First-principles data

r²SCAN run on orthorhombic RhNi3Hf4 (No. 25) finished: r.m.s. velocity on the Fermi surface = 3.38 10⁵ m/s, plasma frequency along the a axis = 3.49 eV, Drude plasma frequency for E ∥ b = 3.56 eV, c-axis plasma frequency = 3.34 eV
r²SCAN run on cubic SnGe (No. 216) finished: atomic volume = 28.8 A^3/atom
r²SCAN run on monoclinic AlGaCu2Se2S2 (No. 5) finished: total magnetic moment per atom = 0.00 μB per atom
a photodiode's simulation (drift-diffusion, with HSE06's gap and AMSET on r2SCAN's bands) run on rhombohedral Ge3Ir2Te3 (No. 148) finished: saturation photocurrent density = 18975.2 A/cm²
G0W0@r2SCAN run on monoclinic RuY5 (No. 12), start: r²SCAN finished: inelastic lifetime τ of 2 eV electrons in the G0W0 approximation = 3.7 fs, G0W0 electron inelastic mean free path at 2 eV = 0.7 nm, hot-hole lifetime at 2 eV (G0W0) = 3.7 fs, G0W0 hole inelastic mean free path at 2 eV = 0.6 nm, G0W0 electron inelastic mean free path at 5 eV = 0.288 nm
HSE06 run on rhombohedral SnMnF6 (No. 148) finished: formation enthalpy = -2.76 eV atom⁻¹
r²SCAN run on trigonal Zr3HfN4 (No. 164) finished: formation enthalpy = -1.96 eV atom⁻¹
Boltzmann equation in r2SCAN run on rhombohedral ZnHgS2 (No. 160) finished: relative coherence contribution to the lattice thermal conductivity at 300 K (BTE, r2SCAN) = 6.08 %, anisotropy factor κ_lat(max)/κ_lat(min) at T = 300 K from the BTE with the r2SCAN meta-GGA = 1.70, lattice thermal conductivity along the least conductive direction at 300 K (BTE, r2SCAN) = 1.15 W/(m K), average phonon broadening relative to mode frequency at 300 K from the BTE with the r2SCAN functional = 4.75 %, avg. lattice thermal conductivity (LTC) at 300 K with the r2SCAN meta-GGA = 1.69 W/(m K)